First-principles data

crystal	symmetry	case	theory	result	measured
Mg2HgCdSe4	I-42m	-	AMSET without the carriers' screening of phonons (r2SCAN's bands fitted to HSE06's, with spin-orbit coupling)	mobility of holes at 600 K by AMSET 6 cm²/(V s); peak power factor with holes at 600 K by AMSET 7.1 μW/(cm K²); Seebeck coefficient with 10¹⁹ holes per cm³ at 600 K by AMSET 439 μV/K; peak figure of merit with holes at 600 K for an assumed lattice 0.31; mobility of holes at 600 K by AMSET along the second-best axis 6 cm²/(V s); rate at which polar phonons scatter holes in the pure crystal at 600 K 288.1 per ps	-
YbNi4Cd(111)	F-43m	-	DFT-r2SCAN	surface energy 1.77 J/m2	-
Sr2SnO4 (strontium orthostannate)	Pbam	-	Meep, on r2SCAN with the gap of HSE06	wire-grid extinction ratio at 193 nm 9.3 dB; wire-grid transmittance at 193 nm 57 %	-
Cr3B4	Immm	NM calculation	DFT-r2SCAN	shear modulus 229 GPa; Young's modulus 554 GPa	-
TmIr3Ge7	R-3c	-	DFT-r2SCAN	mean absorption of a small sphere in water from 400 to 700 nm 7.3 μm² per μm³	-
RbCu2TaSe4	Ama2	-	r2SCAN+rVV10	net magnetic moment 0.00 μB/atom	-
ZnHfO3	R3c	-	TASK	calculated excess of the least direct gap over the band gap in TASK 0.00 eV	-
MgScAlO4	Imma	-	DFT-HSE06	static dielectric constant 10.7	-
LaMg4Ag2	P42/mnm	-	DFT-r2SCAN	phonon-limited resistivity at 300 K along the best direction in r2SCAN, with any correction for spin-orbit coupling 19.62 μΩ cm	-
Ag2BeSiSe4	I-4	temperature: 300	Boltzmann equation in PBEsol	mean lattice thermal conductivity at 300 K by the Boltzmann equation in PBEsol 0.87 W/(m K); lattice thermal conductivity in its worst direction at 300 K by the Boltzmann equation in PBEsol 0.72 W/(m K); ratio of the best direction's lattice thermal conductivity to the worst's at 300 K by the Boltzmann equation in PBEsol 1.31; mean width of the phonons, as a share of their frequency, at 300 K by the Boltzmann equation in PBEsol 4.26 %; share of the lattice thermal conductivity that is tunnelling between modes at 300 K by the Boltzmann equation in PBEsol 15.42 %	-
Ga3SiCN3	P3m1	-	HSE06+D3	net magnetic moment 0.00 μB/atom	-
KAgHfTe3	P21/m	-	Boltzmann equation in the hybrid HSE06	share of the lattice thermal conductivity that is tunnelling between modes at 300 K by the Boltzmann equation in HSE06 12.13 %; ratio of the best direction's lattice thermal conductivity to the worst's at 300 K by the Boltzmann equation in HSE06 4.38; lattice thermal conductivity in its worst direction at 300 K by the Boltzmann equation in HSE06 0.31 W/(m K); mean width of the phonons, as a share of their frequency, at 300 K by the Boltzmann equation in HSE06 4.05 %; mean lattice thermal conductivity in HSE06 at 300 K 0.90 W/(m K)	-
Sr3Si2As4	C2/c	-	r2SCAN with the gap of HSE06, with independent particles	highest principal long-wave refractive index 3.02; energy of the single oscillator that stands for its dispersion 3.9 eV	-
Ti5Sn2(112)	C2/m	-	DFT-PBEsol	surface energy 1.54 J/m2	-
La2SnSe	I41/amd	-	DFT-HSE06	net magnetic moment 0.00 μB/atom	-
Ca3Mg5Si8O24	P1	-	DFT-HSE06	formation energy -3.01 eV/atom	-
MgCdSe2	P-4m2	-	DFT-r2SCAN	calculated least direct gap 2.05 eV	-
Pr2InN	Cmcm	(150) surface	DFT-r2SCAN	work function 2.95 eV	-
LiZn2AlSe4(102)	I-42m	-	DFT-r2SCAN	surface energy 0.50 J/m2	-
NiSeO4 (nickel selenate)	Cmcm	-	Boltzmann equation in r2SCAN+U	share of the lattice thermal conductivity that is tunnelling between modes in r2SCAN+U at 300 K 2.25 %; mean width of the phonons, as a share of their frequency, in r2SCAN+U at 300 K 1.6 %	-
EuF2 (europium(II) fluoride)	Fm-3m	-	DFT-r2SCAN	bulk modulus 77 GPa	bulk modulus 64.4 GPa (fluorite, 300 K, adiabatic, ultrasonic pulse)
IrBi3	Pnma	-	DFT (LDA)	formation energy 0.00 eV/atom	-
Zr4Al2S	I-42d	spin-orbit: if heavy	DFT-r2SCAN	resistivity at 300 K of a square wire 8 nm wide in r2SCAN, with any correction for spin-orbit coupling 97.0 μΩ cm	-
BaYCuTe3	Cmcm	-	a photodiode's simulation (drift-diffusion, with HSE06's gap and AMSET on r2SCAN's bands)	photodiode bandwidth 1.98 GHz; bandwidth-efficiency product 1.98 GHz; saturation current density 152.7 A/cm²; quantum efficiency at 248 nm 100 %	-